When a complex of nitrogen on the oxygen site and magnesium on the aluminum site in α-Al2O3 (R-3c) (charge +1, spin 1/2, about C1 symmetry, nucleus: O with 1 N at 1.42 Å, 1 Mg at 1.95 Å and 2 Al at 1.97 to 2.15 Å, 1.42 Å from the atom with the most spin) is calculated with DD-PBE0 on HSE06 geometries, the isotropic ¹⁷O HFCC is -11.1 MHz, the anisotropic ¹⁷O hyperfine coupling constant b (A∥ = a + 2b) is -18.5 MHz, the ¹⁷O quadrupole coupling constant is -13.7 MHz and the atomic spin population (Voronoi partitioning) is 0.086 electrons.
We ran DD-PBE0 on HSE06 geometries on a complex of interstitial copper and zirconium on the hafnium site in baddeleyite-type HfO2 (charge +2, spin 1/2, about C1 symmetry, nucleus: O with 1 Cu at 1.91 Å, 2 Hf at 2.15 to 2.18 Å and 1 Zr at 2.23 Å, 1.91 Å from the atom with the most spin) and found that its isotropic ¹⁷O HFCC is -39.4 MHz, its anisotropic ¹⁷O hyperfine coupling constant b (A∥ = a + 2b) is -16.7 MHz and its atomic spin population (Voronoi partitioning) is 0.093 electrons.